DFT results

PET-MAD-S 1.6 (machine-learned potential) predicts that Sr2Zn3 in Cmce has a lowest optical-branch frequency at the BZ center (negative for an imaginary mode) of 24.93 cm⁻¹. MACE-MPA-0 (machine-learned potential) predicts that PdAuCuSn2 in P3m1 has a lowest optical-branch frequency at the BZ center (negative for an imaginary mode) of 49.14 cm⁻¹. MACE-MPA-0 (machine-learned potential) gives CoPtSi₂ in P2₁ a lowest optical-branch frequency at the BZ center (negative for an imaginary mode) of 80.13 cm⁻¹. PET-MAD-S 1.6 (machine-learned potential) predicts that CsK₂Cl₃ in Immm has a lowest optical-branch frequency at the BZ center (negative for an imaginary mode) of 55.00 cm⁻¹. GGA-PBEsol gives RhCo in P4mm a lowest optical-branch frequency at the BZ center (negative for an imaginary mode) of 103.2 cm⁻¹. MACE-MPA-0 (machine-learned potential) gives V₂Ru in Cmcm a lowest optical-branch frequency at the BZ center (negative for an imaginary mode) of 124.0 cm⁻¹. GGA-PBEsol gives Ba₂LaAg₆ in P6/mmm a lowest optical-branch frequency at the BZ center (negative for an imaginary mode) of 49.96 cm⁻¹. PET-MAD-S 1.6 (machine-learned potential) gives MgAgSn in F4̄3m a lowest optical-branch frequency at the BZ center (negative for an imaginary mode) of 140.9 cm⁻¹. PET-MAD-S 1.6 (machine-learned potential) gives LaZn₂GaGe in Imm2 a lowest optical-branch frequency at the BZ center (negative for an imaginary mode) of 40.11 cm⁻¹. GGA-PBEsol gives Ca₆ZnGa in I4/mmm a lowest optical-branch frequency at the BZ center (negative for an imaginary mode) of 55.57 cm⁻¹. GGA-PBEsol predicts that V₂Pd₂C in R3̄m has a lowest optical-branch frequency at the BZ center (negative for an imaginary mode) of 75.86 cm⁻¹. GGA-PBEsol predicts that TaW₆ in R3̄ has a lowest optical-branch frequency at the BZ center (negative for an imaginary mode) of 139.2 cm⁻¹. PET-MAD-S 1.6 (machine-learned potential) predicts that FrNbF₆ in R3̄ has a lowest optical-branch frequency at the BZ center (negative for an imaginary mode) of 44.88 cm⁻¹. EAM (force field) gives AgCuAl in I4mm (remark: doubtful: it relaxed to a cell whose proportions differ from the given one's by over 8%) a lowest optical-branch frequency at the BZ center (negative for an imaginary mode) of 149.8 cm⁻¹. MACE-MPA-0 (machine-learned potential) gives Mg₃Sc₄Cu in P4/mmm a lowest optical-branch frequency at the BZ center (negative for an imaginary mode) of 63.33 cm⁻¹. SevenNet-l3i5 (machine-learned potential) predicts that InAl₃P₂Sb₂ in P3m1 has a lowest optical-branch frequency at the BZ center (negative for an imaginary mode) of 45.98 cm⁻¹. r²SCAN predicts that Co₄PtAl₅ in P4/mmm has a lowest optical-branch frequency at the BZ center (negative for an imaginary mode) of 63.02 cm⁻¹. GGA-PBEsol predicts that Pd₃Te in I4̄ has a lowest optical-branch frequency at the BZ center (negative for an imaginary mode) of 28.02 cm⁻¹. MACE-MPA-0 (machine-learned potential) gives Li₂SrSe₂ in P3̄m1 a lowest optical-branch frequency at the BZ center (negative for an imaginary mode) of 96.19 cm⁻¹. SevenNet-0 (machine-learned potential) predicts that ordered NbW₀.₅Mo₀.₅ in F4̄3m has a lowest optical-branch frequency at the BZ center (negative for an imaginary mode) of 90.16 cm⁻¹. MACE-MPA-0 (machine-learned potential) gives MgIrO₄ in P2₁/c a lowest optical-branch frequency at the BZ center (negative for an imaginary mode) of 106.4 cm⁻¹. MACE-MPA-0 (machine-learned potential) predicts that TiMo₂ in I4/mmm has a lowest optical-branch frequency at the BZ center (negative for an imaginary mode) of 179.2 cm⁻¹. PET-OMAD-S (machine-learned potential) gives ScTiP in P4/nmm a lowest optical-branch frequency at the BZ center (negative for an imaginary mode) of 190.0 cm⁻¹. GGA-PBEsol predicts that Zr₃Pd₂Al in P4/mmm has a lowest optical-branch frequency at the BZ center (negative for an imaginary mode) of 76.48 cm⁻¹.